DFT results

Ta4NbC5 [I4/m] by HSE06 → calculated band gap 0.00 eV
Fe7Al [Fm-3m] by PBEsol → calculated band gap 0.00 eV
monoclinic V2Zr2B3 [C2/m, No. 12], +1% isotropic strain within the (010) plane by AM05 → calculated band gap 0.00 eV
tetragonal AgLa4Mg3 [P4/mmm, No. 123] by HSE06 → calculated band gap 0.00 eV
cotunnite hafnium(IV) oxide, [010] axis strained uniaxially by -1% by GW (G0W0@HSE06) → calculated band gap 5.09 eV; vs lab value: unstrained HfO2 (monoclinic, P21/c): band gap 6.0 eV (approximate)
trigonal Ce2CN2O2 [P-3m1, No. 164], same cell size and shape as Sm2CN2O2 by HSE06 (remark: doubtful) → calculated band gap 2.55 eV
PbSn4Te5 [R-3m] by PBEsol → calculated band gap 0.00 eV
AuAlO2 [R3m] by PBEsol → calculated band gap 0.00 eV